When Al2AsSb in R3m ((11-20) biaxial strain, ε = -1%) is calculated with HSE06@PBE, the theoretical smallest direct gap is 0.943 eV. We ran TPSS on Sn2Ge2SeTe3 in Cm and found that its theoretical band gap is 0.26 eV. When an atomically thin sheet of Nb4Te3SSe4 is calculated with DFT (PBEsol), the theoretical band gap is 0.00 eV. We ran PBE+D3(BJ) on W4S5Se3 in P3m1 ((0001) biaxial strain, ε = -0.5%) and found that its volume is 18.1 Å³ per atom. When Ga4Sb3P in P-43m is calculated with DFT-LDA (remark: without LO-TO splitting), the highest zone-center phonon frequency is 316 cm⁻¹. We ran r2SCAN meta-GGA on Mg3FeB8 in Cmmm ((001) biaxial strain, ε = +1.5%) and found that its density of states within about 0.4 eV of the Fermi level is 0.270 states/eV per atom, its spin polarisation near the Fermi level is -14.62 % and its largest spin moment on one atom is 3.016 μB. When ScAlIn2O6 in R3 ((10-10) biaxial strain, ε = +2.4%) is calculated with r2SCAN meta-GGA, the lattice constant c is 14.35 Å, the density is 5.683 g/cm³, the mean distance to the nearest neighbour is 1.999 Å, the shortest distance from Sc to its first shell of neighbours is 2.052 Å, the longest distance from Sc to its first shell of neighbours is 2.271 Å and the strain normal to the (10-10) plane is -1.782 %. We ran DFT (PBE) on Li2TaNbO6 in R-3 (+1.5% [0001] uniaxial strain) and found that its volume is 10.9 Å³ per atom. We ran DFT (PBEsol) on Cd6S3SeTe2 in P3m1 (-0.75% [11-20] uniaxial strain) and found that its lattice constant a is 4.314 Å, its lattice constant c is 21.18 Å, its density is 5.408 g/cm³, its mean distance to the nearest neighbour is 2.606 Å, its shortest distance from Se to its first shell of neighbours is 2.620 Å and its longest distance from Se to its first shell of neighbours is 2.639 Å. We ran r2SCAN meta-GGA on an atomically thin sheet of TaSe2 (in-plane strain: -1%, biaxial) and found that its theoretical band gap is 0.00 eV. We ran rSCAN on an atomically thin sheet of MoSe2 (uniaxial strain ε_yy = -1.2%, y in-plane and ⊥ shortest lattice vector) and found that its electron affinity is 4.02 eV. We ran DFT-LDA on rock-salt TmSb and found that its mean Fermi velocity is 0.815 10⁵ m/s, its spin polarisation near the Fermi level is -89.31 % and its largest spin moment on one atom is 1.539 μB. We ran PET-OMat-S+D3(BJ) (machine-learned potential) on Al3NPAs in P3m1 (+1.2% [0001] uniaxial strain) and found that its volume is 17.4 Å³ per atom. We ran PET-OMat-S (machine-learned potential) on AlIn3P4 in P-43m (+1% uniaxial strain along [110]) and found that its energy relative to the unstrained cell is 0.673 meV/atom and its uniaxial stress, positive in tension is 0.881 GPa. We ran PET-MAD-S 1.6 (machine-learned potential) on Ti4CN3 in Pm-3m (at 7.5 GPa) and found that its longitudinal speed of sound in a polycrystal is 9.674 km/s, its transverse speed of sound in a polycrystal is 5.693 km/s and its elastic Debye temperature is 889.0 K. When PbSiO3 in Pm-3m ((111) biaxial strain, ε = -0.8%) is calculated with DFT (PBE) (remark: without LO-TO splitting), the highest zone-center phonon frequency is 548 cm⁻¹.